DFT results

ScHf2N (P-3m1)
functional: r²SCAN
formation energy from the elements: -1.1 eV per atom

Mg2ZnO3 (C2/m, monoclinic)
functional: r²SCAN
formation energy from the elements: -2.5 eV per atom

Cs2Zr6TiTa2C6Bi4 (R-3, rhombohedral)
functional: r²SCAN
formation energy from the elements: -0.7 eV per atom

Mg3AsN (P6_3/mmc, hexagonal)
functional: r²SCAN
formation energy from the elements: -0.8 eV per atom

Be3N2 (Pn-3m, cubic)
functional: r²SCAN
formation energy from the elements: -0.9 eV per atom
measured: Be3N2 (Ia-3): formation enthalpy = -588.27 kJ/mol (298 K)

PbTi2O6 (C2/m, monoclinic)
functional: r²SCAN
formation energy from the elements: -2.5 eV per atom

CsSc3Te4 (R-3m, rhombohedral)
functional: r²SCAN
formation energy from the elements: -1.4 eV per atom

InAs2O6 (R3c)
functional: HSE
formation energy from the elements: -1.3 eV per atom